DFT-HSE06 predicts that a H interstitial in tetragonal O<sub>7</sub>S<sub>3</sub>Si<sub>2</sub>Y<sub>4</sub> [I4<sub>1</sub>/amd, no. 141] has a charge-state transition level (−/+) referenced to the VBM of 2.35 eV and a charge-state transition level (−/+) under the CBM of 1.18 eV. DFT-r2SCAN predicts that rhombohedral Ba<sub>3</sub>O<sub>9</sub>W<sub>2</sub> [R-3c, no. 167] has a nearest-neighbour W–O distance of 1.81 Å and a nearest-neighbour Ba–O distance of 2.82 Å. r2SCAN+rVV10 with HSE06 band edges predicts that a Hf-for-Dy substitution in monoclinic Cl<sub>6</sub>DyNa<sub>3</sub> [P2<sub>1</sub>/c, no. 14] (remark: further charges may be stable; 4f levels left out) has a charge-state transition level (0/+) referenced to the VBM of 4.89 eV, a charge-state transition level (0/+) under the CBM of 1.88 eV, a charge-state transition level (−/0) referenced to the VBM of 6.06 eV and a charge-state transition level (−/0) under the CBM of 0.70 eV. DFT-r2SCAN gives a (001) slab of orthorhombic Ba<sub>2</sub>O<sub>5</sub>Re [Pnma, no. 62] (terminated by Ba over O, from the bulk band edges) (remark: The ionisation energy lies outside the usual range, so it may be wrong) a CBM depth below vacuum of 1.3 eV.